Calculated properties

When an N atom (bonded to 1 Si at 1.78 Å and 3 Ga at 1.89 to 1.99 Å; 1.9 Å from the defect's centre; 0.9 Å into the GaN from the interface) at a Ga dangling bond (backed by three N) (charge +1; 1.0 Å into the GaN from the interface) in a stack of (1-100) GaN capped with SiO2 is calculated with HSE06 ΔSCF (remark: atoms' shifts narrowly missed their lab check; one small model of the interface), the N 1s core-level shift (CLS) from the mean binding energy inside the GaN in the absence of the defect is 1.11 eV.
When an N atom (bonded to 2 C and Si, and to Hf of the surface; one of 2 alike) of intact adsorbed SiH(NMe2)3 on bare monoclinic HfO2(-111) (coverage 0.76 per nm²) is calculated with PBEsol ΔSCF on r2SCAN+rVV10 geometries (remark: not checked against measurements), the N 1s core-electron binding energy shift (ΔCEBE) from N attached to 2 C and one Si in gaseous (Me2N)3SiH is 0.15 eV.
When an N atom (in C12H33N4Ti; bonded to 2 C and Ti; N-C 1.45 to 1.46 Å, N-Ti 1.98 Å) of reacted Ti(NEtMe)4 (turned into C12H33N4Ti (with H from the slab, on O)) on (101) surface of α-cristobalite SiO2 with a single-silanol density of 4.9 nm⁻² (surface concentration Γ = 0.61 nm⁻²) is calculated with PBEsol ΔSCF on r2SCAN+rVV10 geometries (remark: not checked against measurements; other products may be lower), the core-level N 1s binding-energy shift (relative to N bonded to 2 C and Ti in gaseous Ti(NEtMe)4) is 0.02 eV.
We ran RPBE ΔSCF on r2SCAN+rVV10 geometries on an N atom (bonded to 2 C and Si, and to Cu of the surface) of intact adsorbed SiH3(NMe2) on pristine Cu(111) (surface concentration Γ = 1.14 nm⁻²) (remark: not checked against measurements) and found that its core-level N 1s binding-energy shift (relative to N bonded to 2 C and Si in gaseous SiH3(NMe2), after adding the adsorbate-free surface's work function) is -0.72 eV.